| Formula | Space group | System | Theory | Remark | Result |
|---|---|---|---|---|---|
| HRhS2 | Pmn21 | -1.6% biaxial strain in the (010) plane | rev-vdW-DF2 | - | E_strain 4.548 meV atom⁻¹; mean biaxial stress (tension positive) -2.880 GPa |
| orthorhombic Ga2Ca2O5 | Ima2 | (001) biaxial strain, ε = -1% | PET-OMat-S (machine-learned potential) | - | E_strain 2.076 meV atom⁻¹; mean biaxial stress (tension positive) -2.674 GPa |
| tetragonal VTa2O6 | P4_2/mnm | (100) biaxial strain, ε = +2% | MACE-MPA-0 (machine-learned potential) | not the ground state | E_strain 7.048 meV atom⁻¹; mean biaxial stress (tension positive) 4.833 GPa |
| hexagonal chromium disilicide | - | biaxially strained by +1.5% in the (0001) plane, cell otherwise fixed | WC | - | E_strain 7.449 meV atom⁻¹; mean biaxial stress (tension positive) 6.779 GPa |
| moganite (SiO2) | C2/c | +3% uniaxial strain along [100], other dimensions held | PBEsol | - | E_strain 1.787 meV atom⁻¹; uniaxial stress (tension positive) 2.043 GPa |
| rhombohedral ordered In0.25Sc0.75N | R3m | (0001) biaxial strain, ε = +3.6% | r²SCAN | doubtful: two programs disagree under PBEsol | E_strain 30.05 meV atom⁻¹ |
| gray As | R-3m | +1.2% biaxial strain in the (0001) plane | PBEsol+D3(BJ) | - | E_strain 3.074 meV atom⁻¹; mean biaxial stress (tension positive) 2.108 GPa |
| ilmenite-type calcium stannate | - | (0001) biaxial strain, ε = -3% | rigid-ion Morse (force field) | - | E_strain 21.25 meV atom⁻¹; mean biaxial stress (tension positive) -8.677 GPa |
| monoclinic Nb4CdCaO12 | C2/m | -1% strain applied along the [010] axis | PBEsol | - | E_strain 0.764 meV atom⁻¹; uniaxial stress (tension positive) -1.764 GPa |
| tetragonal niobium arsenide | I4_1md | [001]–[110] shear strain: +3.38% | HISS | - | E_strain 4.971 meV atom⁻¹; shear stress 3.065 GPa |
| Y3CuSe6 | P-1 | +1% uniaxial strain along [001] | PET-MAD-S 1.6 (machine-learned potential) | - | E_strain 0.432 meV atom⁻¹; uniaxial stress (tension positive) 0.549 GPa |
| hexagonal La2O3 | P-3m1 | +3.6% shear strain between [0001] and [1-100] | LDA | - | E_strain 4.478 meV atom⁻¹; shear stress 2.562 GPa |